Simulation summary

When one impact of a neutral 35 eV Ar atom on amorphous SiO2 with 4.1 Si-CH3 per nm² (incident along the normal, on a line that passes 0.98 Å from H 1.2 Å above the top and 1.54 Å from H 1.4 Å above the top, slab at 0 K) is calculated with r2SCAN molecular dynamics (remark: not checked against measurements; the total energy wasn't well conserved; one trajectory, not a mean; a learned potential made the glass), the kinetic energy of the scattered Ar is 1.11 eV and the E_out/Ein for reflected Ar is 3.2 %.

When one impact of a neutral 25 eV Ar atom on O-dosed clean Ru(0001), 15.9 O atoms/nm² (incident along the normal, on a line that passes 0.79 Å from O 1.2 Å above the top and 0.77 Å from Ru at the top, slab at 0 K) is calculated with r2SCAN molecular dynamics (remark: not checked against measurements; one trajectory, not a mean), the kinetic energy of the scattered Ar is 3.84 eV, the E_out/Ein for reflected Ar is 15.4 %, the off-normal exit angle of the reflected Ar projectile is 13 deg and the deflection angle of the reflected Ar from its incoming direction is 167 deg.

When one impact of a neutral 50 eV Ar atom on β-Si3N4(0001) with 6.0 OH and 6.0 NH per nm² (incident along the normal, aimed at a point 0.1 Å from the highest Si atom, on a line that passes 0.96 Å from O 1.2 Å above the top and 1.84 Å from H 1.1 Å above the top, slab at 0 K) is calculated with r2SCAN molecular dynamics (remark: not checked against measurements; one trajectory, not a mean), the kinetic energy of the scattered Ar is 3.64 eV, the E_out/Ein for reflected Ar is 7.3 %, the off-normal exit angle of the reflected Ar projectile is 11 deg, the deflection angle of the reflected Ar from its incoming direction is 169 deg, the kinetic energy of the H2O ejected from the front is 1.74 eV and the exit angle of the H2O ejected from the front (from the normal) is 25 degrees.

We ran r2SCAN molecular dynamics on one impact of a neutral 15 eV Ar atom on pristine (100) facet of MgO (incident along the normal, on a line that passes 1.09 Å from O at the top and 1.11 Å from Mg at the top, slab at 0 K) (remark: not checked against measurements; the total energy wasn't well conserved; one trajectory, not a mean) and found that its kinetic energy of the scattered Ar is 4.01 eV and its E_out/Ein for reflected Ar is 26.7 %.